Computed values

At the HSE06 level, Ga2GeS (I-42d) (elements: Ge and S) shows a formation energy E_f of the most favorable Ge–S swap defect of 0.96 eV.